Formula & Space group & System & Theory & Remark & Result \\
\hline
Fe$_2$OSe & #166 & - & DFT (PBEsol) & not the ground state & total magnetic moment per atom 1.55 Bohr magnetons per atom \\
InCo2Sb & P-6m2 & - & DFT (PBE) & - & total magnetic moment per atom 0.41 Bohr magnetons per atom \\
Hg$_3$Zn$_2$S$_3$Se$_2$ & #160 & - & Stillinger-Weber (force field) & - & lowest zone-center optical phonon frequency (negative if imaginary) 33.87 cm⁻¹ \\
CdMg3S4 & P3m1 & - & DFT (PBEsol) & - & ρ$_{calc}$ 2.818 g/cm^3; mean nearest-neighbour distance 2.456 Å; unit-cell parameter a 4.043 Å; lattice constant c 13.05 Å; average of the 4 shortest interatomic distances from the Mg site 2.453 Å \\
HgGeSeTe & #123 & lattice parameters set to HgSnSeTe values & DFT-LDA & - & DOS near E$_F$ (about ±0.2 eV) 0.322 states/eV per atom; mean magnitude of the group velocity on the Fermi surface 6.004 10⁵ m/s \\
CoPtSi$_2$ & #6 & P = 12 GPa & DFT-LDA & - & atomic volume 12.3 Å3/atom \\
WMo2N3 & P-3m1 & +1.6% biaxial strain in the (0001) plane & DFT (PBEsol) & - & atomic volume 10.1 Å3/atom \\
La3Ta2N3O4 & I-4m2 & - & r2SCAN meta-GGA & - & formation energy per atom -2.55 eV per atom \\
CaMgOS & #8 & - & BLYP & - & average electron effective mass 0.36 m₀ \\
TaWRh$_3$Cu & #160 & - & MACE-MPA-0 (machine-learned potential) & without LO-TO splitting & maximum zone-center phonon frequency (no LO-TO splitting) 338 cm⁻¹ \\
Al5As2Sb3 & I-4m2 & +0.5% biaxial strain in the (001) plane & PBE+D3(BJ) & - & lowest zone-center optical phonon frequency (negative if imaginary) 54.64 cm⁻¹ \\
MnPdF4 & I4/mcm & - & PBE+U & - & unit-cell parameter a 5.389 Å; lattice constant c 10.54 Å \\